[r²SCAN] polar orthorhombic (Pca21) HfO2 with Pb on 9.38% of the cation sites and compensating vacancies on 4.69% of the O sites, stress-free, one quasi-random Hf29Pb3O61 cell, single domain, axis 1 the long one and 3 along the polarization as counted from fluorite (remark: not checked against measurements): piezoelectric constant e33 = -1.42 C/m², piezoelectric constant e31 = -2.23 C/m², piezoelectric constant e32 = -2.02 C/m², piezoelectric constant e15 = -0.42 C/m², piezoelectric constant e24 = 0.44 C/m²
[LDA] polar orthorhombic (Pca21) HfO2 with Ca on 3.12% of the cation sites and compensating vacancies on 1.56% of the O sites, (001) film at -1% biaxial strain, one quasi-random Hf31CaO63 cell, single domain, axis 1 the long one and 3 along the polarization as counted from fluorite (remark: not checked against measurements): piezoelectric constant e33 = -1.11 C/m², piezoelectric constant e31 = -0.75 C/m², piezoelectric constant e32 = -1.37 C/m², piezoelectric constant e15 = -0.03 C/m², piezoelectric constant e24 = 0.73 C/m²